Calculations on SiCl₄ adsorbed on the Ru/Si-terminated (110) facet of RuSi with CsCl-type structure at an O precoverage of 12.3 per nm² (0.97 nm² surface supercell) with r²SCAN+rVV10//rev-vdW-DF2 (remark: the same calculation in rev-vdW-DF2 missed its lab check on clean surfaces; the surface itself rearranges; the layer rearranges into a lower form than its reference; an adsorbed state may be short-lived; the layer has a lower arrangement that the search missed; the search may have missed a lower arrangement of the layer; may include a further rebuilding of the surface) yield an E_ads (negative if bound) of -0.54 eV and a weakening of adsorption relative to the clean surface (positive if weaker) of -0.01 eV.